First-principles data

| crystal | space group | system | method | remark | result |
|---|---|---|---|---|---|
| KTlPb2Cl6 | R3 | - | HSE06 | without LO-TO splitting | ω_max(Γ) 231 1/cm |
| CaTiF₆ | Fm3̄m, no. 225 | - | LDA | - | softest optical mode frequency at q = 0 (negative if unstable) -26.79 1/cm |
| Bi₄SeTe₅ | R3̄m, no. 166 | uniaxially strained by +1.6% along [11̄00] | r²SCAN+rVV10 | - | strain energy 1.431 meV atom⁻¹; axial stress under uniaxial loading (tensile positive) 0.853 GPa |
| K2NiF4-type Ca₂SiO₄ | - | under biaxial strain of +2% in the (100) plane | PBEsol | - | static k value 18.3 |
| MgZrRu₄ | F4̄3m, no. 216 | - | PET-OMAD-S (machine-learned potential) | without LO-TO splitting | ω_max(Γ) 302 1/cm |
| BeHgSi2P4 | I-4 | - | mBJ | - | conduction-band effective mass 0.43 m_e |
| BiAsSeTe₂ | P2/m, no. 10 | - | LDA | - | formation energy from the elements -0.14 eV/atom |
| Sc₂H₂ClBr₃ | P3m1, no. 156 | - | r²SCAN | - | conduction-band effective mass 1.94 m_e |